DFT results

When HgCd2Mg2TeSe4 (C2) is calculated with DFT (r2SCAN), the lattice constant a is 13.71 Å, the lattice constant b is 6.163 Å, the lattice constant c is 9.728 Å, the density is 5.219 g/cm³, the mean distance to the nearest neighbour is 2.622 Å and the β of the conventional cell is 134.7 °.
When MnP-type NiSi (001) (d_slab = 5.5 Å) is calculated with DFT (LDA) (remark: doubtful: it includes the strain energy of another functional's geometry), the surface energy is 2.1 J/m².
We ran PET-OMat-S (machine-learned potential) on Si3C5 (P-43m) and found that its shear modulus (Hill average) is 204.8 GPa, its Young's modulus (Hill average) is 472.8 GPa, its energy of mixing from Si and C in the Fd-3m structure is 151.0 meV/atom, its Poisson's ratio (Hill average) is 0.154, its Vickers hardness (empirical estimate) is 30.93 GPa and its longitudinal speed of sound in a polycrystal is 12.45 km/s.
We ran DFT-PBE on tetragonal Cu3Ba2YO6 (101) (P4/mmm) (d_slab = 3.7 Å) and found that its surface energy is 0.7 J/m².
When Ga2Al2As3Sb (R3m) is calculated with DFT-PBE (remark: without LO-TO splitting), the highest zone-center phonon is 357 cm⁻¹.
We ran PET-MAD-S 1.6 (machine-learned potential) on the neutral Vac_Zn defect in ZnCdTe2 (R3m) (28-site supercell, all Δμ = 0 relative to the elemental phases) and found that its formation energy is 2.3 eV.
When TiHfO4 (010) (P21/m) (d_slab = 7.3 Å) is calculated with DFT-PBE, the surface energy is 0.5 J/m².
We ran DFT-PBE on Ga7As4Sb3 (R3) and found that its computed gap between filled and empty levels is 0.000 eV.